compound, system, theory, remark, initial-state O 1s core-level binding energy shift relative to the O average in the defect-free film [eV], "O 1s binding energy shift in the initial-state approximation, relative to the same atom without the defect [eV]"
"InGaZnO4 (amorphous, low density, 5.24 g/cm³)", "O atom (bonded to 1 In, 1 Ga and 1 Zn; 2.97 Å from the defect) at an O vacancy holding one H (charge +1; as H on metal; the missing O was bonded to 1 In and 2 Zn; nearest metals In at 1.9 Å, Zn at 2.2 Å, Zn at 2.3 Å, Zn at 3.3 Å and In at 4.1 Å)", r2SCAN, "not checked against measurements; a learned potential made the glass; includes a lasting rearrangement of the glass; without the cell's charged background, about 0.2 eV higher per unit of positive charge; with the core hole its sign may differ", -0.17, 0.00
amorphous In-Zn-O with In:Zn = 1:3, "O atom (bonded to 1 In and 3 Zn; 3.36 Å from the defect) at an O vacancy (charge 0; the missing O was bonded to 1 In and 3 Zn; nearest metals Zn at 1.8 Å, Zn at 1.8 Å, Zn at 1.8 Å, In at 2.2 Å and Zn at 3.1 Å)", r2SCAN, not checked against measurements; a learned potential made the glass; includes a lasting rearrangement of the glass; with the core hole its sign may differ, -0.25, -0.07